First-principles data

La$_{3}$Ir$_{7}$Pd$_{2}$ [No. 12], $\mathrm{Ag_{Ir}}$ (6-fold site), on 1 of 21 sublattice sites / MACE-MPA-0 (machine-learned potential) / ΔE$_{sub}$: 1.04 eV
Zr$_{2}$PtNi$_{2}$(1 0 0) slab [No. 127], 6.9-Å-thick slab / MACE-MPA-0 (machine-learned potential) / surface energy per unit area: 1.85 J/m²
Ti$_{2}$NbGe$_{2}$ [No. 127], $\mathrm{Nb_{Ti}}^{×}$, 40 atoms per supercell / vdW-DF-cx / D(E) averaged from about 0.4 eV below to about 0.4 eV above E$_{F}$: 0.529 states/eV per atom
ordered NbNiGe$_{0.5}$Si$_{0.5}$(0 1 0) slab [No. 26], 14.2-Å-thick slab / HSE12 (remark: doubtful: it includes the strain energy of another functional's geometry) / surface energy per unit area: 2.71 J/m²
Cs$_{2}$GeBr$_{6}$ [No. 225], $\mathrm{V_{Ge}}^{×}$, vs. pure elements, 36 atoms/cell / r²SCAN / E$_{form}$: 5.25 eV
La2Fe2GeSi [P4mm], Sn substituting for Si, 1 in 4 / GGA-PBEsol / D(E) averaged from about 0.4 eV below to about 0.4 eV above E$_{F}$: 0.944 states/eV per atom
Ti$_{3}$Ga(1 1 1) slab [No. 221], 13.7-Å-thick slab / DFT-LDA (remark: doubtful: it includes the strain energy of another functional's geometry) / surface energy per unit area: 2.16 J/m²
YNi2Ga [R-3m], (11-20) surface, 12.3 Å film / r²SCAN / mean distance to the closest neighbouring atom: 2.471 angstrom / separation of the film's two opposite outermost atomic planes: 10.27 angstrom / shortest interatomic distance: 2.361 angstrom
SnZnS2, sheet / AM05 (remark: doubtful) / electron affinity χ: 3.91 eV
BaNi4O8 [R-3m], Mg substituting for Ni (site 2 of 2), 1 in 8 / GAM / D(E) averaged from about 0.4 eV below to about 0.4 eV above E$_{F}$: 0.447 states/eV per atom / spin polarisation near the Fermi level: 25.42 % / total spin moment m$_{s}$ of the cell: 1.9 μB
Ti$_{4}$CP$_{2}$N(11$\bar{2}$0) slab [No. 164], 7.8-Å-thick slab / DFT-LDA (remark: doubtful: it includes the strain energy of another functional's geometry) / surface energy per unit area: 2.65 J/m²
CoNi$_{4}$Cu$_{5}$(1 0 0) slab [No. 12], 12.4-Å-thick slab / WC / net spin moment: 0.36 μ_B/atom
Ca$_{2}$W$_{2}$N$_{5}$(0 0 1) slab [No. 12], 5.7-Å-thick slab / r²SCAN / D(E) averaged from about 0.2 eV below to about 0.2 eV above E$_{F}$: 0.301 states/eV per atom
Mn2Au3Al [P4mm], (110) surface, 4.8 Å film / HSE (remark: doubtful: it includes the strain energy of another functional's geometry) / surface energy per unit area: 0.82 J/m²
Zr$_{6}$Zn$_{5}$In(0 0 1) slab [No. 71], 13.1-Å-thick slab / HSE (remark: doubtful: it includes the strain energy of another functional's geometry) / surface energy per unit area: 1.80 J/m²
wurtzite CdS [P63mc], Ti substituting for Cd, 25% Ti / r²SCAN / total spin moment m$_{s}$ of the cell: 1.98 μB / maximum local spin moment: 1.557 μB
NaMnSi$_{2}$O$_{6}$(0 0 1) slab [No. 15], 10.4-Å-thick slab / HISS / net spin moment: 0.40 μ_B/atom
HfTa$_{2}$Al$_{2}$(1 0 1) slab [No. 127], 10.8-Å-thick slab / HISS / calculated band gap: 0.00 eV
ZrPd$_{14}$Au [No. 123], $\mathrm{V_{Pd}}^{×}$ (site 5 of 5), vs. pure elements, 32 atoms/cell / HSE (remark: doubtful: it includes the strain energy of another functional's geometry) / E$_{form}$: 1.40 eV
Ba$_{6}$IrPtAu$_{2}$ [No. 146], $\mathrm{Hg_{Au}}$ (site 2 of 2), x_Hg = 12.5% / GGA-PBEsol / D(E) averaged from about 0.4 eV below to about 0.4 eV above E$_{F}$: 0.647 states/eV per atom
Fe$_{5}$Co$_{6}$Al, film, in (001) orientation,, roughly 12 Å in thickness, corresponding to a {110} face of the cubic parent / PBEsol+DMFT / calculated band gap: 0.00 eV
Sr$_{2}$ZnPBi [No. 11] / GGA-PBEsol / minimum optical phonon frequency ω$_{min}$ at the Γ point (imaginary modes negative): 38.40 1/cm
SiO2 [P6322], H substituting for O (site 1 of 2), 1 in 24 / evGW0@r2SCAN / calculated energy gap between occupied and unoccupied states: 4.692 eV
Ti$_{3}$Pt$_{2}$NiSi$_{3}$ [No. 156] / PET-OMat-S (machine-learned potential) / G$_{VRH}$: 76.16 GPa / Hill-averaged Young's modulus: 196.9 GPa / elastic tensor component C$_{11}$: 261.2 GPa / elastic tensor component C$_{12}$: 108.0 GPa / elastic tensor component C$_{13}$: 99.95 GPa / elastic tensor component C$_{33}$: 284.3 GPa